crystal	symmetry	case	theory	result
Cu2TlCsI4	#23	-	r2SCAN	electron effective mass m* 1.60 m₀
Sc2IrCoGa4	Amm2	-2% biaxial strain in the (001) plane	r2SCAN	mean atomic volume 16 Å³ per atom